We ran DFT-PBEsol on wurtzite ZnO:Al with 4.17% cation-site substitution and 2.08% of cation sites vacant for charge compensation (cell and ions relaxed to zero stress, one Zn45Al2O48 SQS cell, single ferroelectric domain) (remark: the same calculation in r2SCAN+rVV10 missed its lab check; the gap is narrow, which makes responses unsure) and found that its 33 component of the piezoelectric strain tensor d is 12.1 pm/V, its 31 component of the piezoelectric strain tensor d is -5.9 pm/V, its 15 component of the piezoelectric strain tensor d is -13.5 pm/V and its d33,f (clamped film, along c) is 6.27 pm/V.
When Ca- and Mo-codoped o-ZrO2 (Pca2₁), Ca at 6.25% and Mo at 6.25% of the cation sublattice (σ = 0, Zr28Ca2Mo2O64 SQS (one configuration), monodomain, direction 1 = longest axis, direction 3 = +P defined from the fluorite structure) is calculated with DFT-PBEsol (remark: not checked against measurements; uncertain, as one strain is very soft), the 33 component of the piezoelectric strain tensor d is -3.1 pm/V, the 31 component of the piezoelectric strain tensor d is -5.3 pm/V, the 32 component of the piezoelectric strain tensor d is -3.3 pm/V, the 15 component of the piezoelectric strain tensor d is -4.2 pm/V and the 24 component of the piezoelectric strain tensor d is 11.7 pm/V.
We ran r²SCAN+rVV10 on calcium-doped Hf0.25Zr0.75O2 in the polar Pca2_1 phase, Ca on 6.25% of cation sites with compensating V_O on 3.12% of O sites (σ = 0, Zr23Hf7Ca2O62 SQS (one configuration), monodomain, direction 1 = longest axis, direction 3 = +P defined from the fluorite structure) (remark: not checked against measurements) and found that its 33 component of the piezoelectric strain tensor d is -2.0 pm/V, its 31 component of the piezoelectric strain tensor d is -0.4 pm/V, its 32 component of the piezoelectric strain tensor d is -3.8 pm/V, its 15 component of the piezoelectric strain tensor d is -2.0 pm/V, its 24 component of the piezoelectric strain tensor d is 7.5 pm/V and its d33,f (clamped film, along c) is -3.45 pm/V.
We ran hybrid DFT (HSE06) on polar orthorhombic ZrO2 (space group Pca2_1) with 6.25% of the cations replaced by Y and 3.12% of the anions replaced by Cl (σ = 0, Zr30Y2O62Cl2 SQS (one configuration), monodomain, direction 1 = longest axis, direction 3 = +P defined from the fluorite structure) (remark: not checked against measurements) and found that its 33 component of the piezoelectric strain tensor d is -3.1 pm/V, its 31 component of the piezoelectric strain tensor d is -5.3 pm/V, its 32 component of the piezoelectric strain tensor d is -3.2 pm/V, its 15 component of the piezoelectric strain tensor d is -5.0 pm/V, its 24 component of the piezoelectric strain tensor d is 6.9 pm/V and its d33,f (clamped film, along c) is -5.29 pm/V.
We ran DFT (r2SCAN) on thulium-doped Hf0.5Zr0.5O2 in the polar Pca2_1 phase, Tm on 12.5% of cation sites with compensating V_O on 3.12% of O sites (σ = 0, Hf14Zr14Tm4O62 SQS (one configuration), monodomain, direction 1 = longest axis, direction 3 = +P defined from the fluorite structure) (remark: not checked against measurements; functionals disagree widely) and found that its 33 component of the piezoelectric strain tensor d is -0.5 pm/V and its d33,f (clamped film, along c) is -1.18 pm/V.
When Y- and V-codoped o-HfO2 (Pca2₁), Y at 3.12% and V at 3.12% of the cation sublattice (σ = 0, Hf30YVO64 SQS (one configuration), monodomain, direction 1 = longest axis, direction 3 = +P defined from the fluorite structure) is calculated with DFT (r2SCAN) (remark: not checked against measurements), the 33 component of the piezoelectric strain tensor d is -1.8 pm/V, the 31 component of the piezoelectric strain tensor d is -7.3 pm/V, the 32 component of the piezoelectric strain tensor d is -1.7 pm/V, the 15 component of the piezoelectric strain tensor d is -6.9 pm/V, the 24 component of the piezoelectric strain tensor d is 6.8 pm/V and the d33,f (clamped film, along c) is -3.95 pm/V.
We ran DFT (LDA) on polar orthorhombic (Pca21) HfO2 with Ba on 3.12% of the cation sites and Ta on 6.25% of the cation sites (stress-free, one quasi-random Hf29Ta2BaO64 cell, single domain, axis 1 the long one and 3 along the polarization as counted from fluorite) (remark: not checked against measurements) and found that its 33 component of the piezoelectric strain tensor d is -2.9 pm/V, its 31 component of the piezoelectric strain tensor d is -2.1 pm/V, its 32 component of the piezoelectric strain tensor d is -1.7 pm/V, its 15 component of the piezoelectric strain tensor d is -1.5 pm/V, its 24 component of the piezoelectric strain tensor d is 8.6 pm/V and its d33,f (clamped film, along c) is -4.29 pm/V.
We ran DFT (LDA) on La- and W-codoped o-HfO2 (Pca2₁), La at 6.25% and W at 3.12% of the cation sublattice (σ = 0, Hf29La2WO64 SQS (one configuration), monodomain, direction 1 = longest axis, direction 3 = +P defined from the fluorite structure) (remark: not checked against measurements) and found that its 33 component of the piezoelectric strain tensor d is -3.1 pm/V, its 31 component of the piezoelectric strain tensor d is -2.3 pm/V, its 32 component of the piezoelectric strain tensor d is -1.5 pm/V, its 15 component of the piezoelectric strain tensor d is -1.8 pm/V, its 24 component of the piezoelectric strain tensor d is 8.1 pm/V and its d33,f (clamped film, along c) is -4.44 pm/V.
When N,H-codoped polar orthorhombic HfO2 (Pca2_1) with N on 3.12% and H on 3.12% of the anion sites (cell and ions relaxed to zero stress, Hf32O60N2H2 cell, single-domain state, 1 along the long axis, 3 along P measured from the fluorite phase) is calculated with hybrid DFT (HSE06) (remark: not checked against measurements), the 33 component of the piezoelectric strain tensor d is -0.9 pm/V, the 31 component of the piezoelectric strain tensor d is -3.5 pm/V, the 32 component of the piezoelectric strain tensor d is -1.6 pm/V, the 15 component of the piezoelectric strain tensor d is -3.3 pm/V, the 24 component of the piezoelectric strain tensor d is 5.1 pm/V and the d33,f (clamped film, along c) is -2.35 pm/V.
We ran DFT (r2SCAN) on Ba- and Ta-codoped o-ZrO2 (Pca2₁), Ba at 6.25% and Ta at 12.5% of the cation sublattice (σ = 0, Zr26Ta4Ba2O64 SQS (one configuration), monodomain, direction 1 = longest axis, direction 3 = +P defined from the fluorite structure) (remark: not checked against measurements) and found that its 33 component of the piezoelectric strain tensor d is -2.6 pm/V, its 31 component of the piezoelectric strain tensor d is -10.8 pm/V, its 32 component of the piezoelectric strain tensor d is -4.7 pm/V, its 15 component of the piezoelectric strain tensor d is -7.4 pm/V, its 24 component of the piezoelectric strain tensor d is 6.3 pm/V and its d33,f (clamped film, along c) is -6.24 pm/V.
When wurtzite GaN with Li on 8.33% of the cation sites and Ti on 16.7% of the cation sites (stress-free, one quasi-random Ga36Ti8Li4N48 cell, single domain) is calculated with DFT-PBEsol (remark: the same calculation in r2SCAN+rVV10 missed its lab check), the 33 component of the piezoelectric strain tensor d is 5.2 pm/V, the 31 component of the piezoelectric strain tensor d is -2.1 pm/V, the 15 component of the piezoelectric strain tensor d is -2.7 pm/V and the d33,f (clamped film, along c) is 3.74 pm/V.
We ran DFT (r2SCAN) on Mg-doped polar orthorhombic (Pca2_1) ZrO2 with Mg on 3.12% of cation sites, compensating vacancies on 1.56% and uncompensated vacancies on 3.12% of the O sites (σ = 0, Zr31MgO61 SQS (one configuration), monodomain, direction 1 = longest axis, direction 3 = +P defined from the fluorite structure) (remark: not checked against measurements; functionals disagree widely) and found that its 33 component of the piezoelectric strain tensor d is -2.4 pm/V and its d33,f (clamped film, along c) is -3.45 pm/V.